Computed values

Q: What does DFT (LDA) give for Pt₅NiGe₂Si₂ in Cm ((001) in-plane biaxial strain of -2%)?
A: The mean atomic volume is 14.3 Å³/atom.